First-principles data

Ag2HgSnTe4 (I-4); HSE06 hybrid DFT; theoretical band-gap energy: 0.48 eV
K2AgP (Cmcm); r2SCAN meta-GGA; r2SCAN-BTE phonon thermal conductivity at 300 K, maximised over all directions: 2.04 W/m-K
Sr2GeO4 (strontium orthogermanate) (I4/mmm); Boltzmann equation in r2SCAN; relative coherence contribution to the lattice thermal conductivity at 300 K (r2SCAN): 3.25 %; κ_L,max/κ_L,min at 300 K (r2SCAN, BTE): 1.22; lowest directional κ_L at 300 K (r2SCAN, phonon BTE): 8.40 W/m-K; mean phonon Γ/ω (r2SCAN, 300 K): 2.2 %; average κ_L at 300 K (BTE, r2SCAN): 9.66 W/m-K
Hf2Ti2C3 (C2/m); r2SCAN meta-GGA; D_calc: 8.91 g cm⁻³; formation energy with respect to competing phases: 13 meV atom⁻¹; atomisation energy per atom: 7.40 eV per atom; DOS at E_F: 0.34 per eV per atom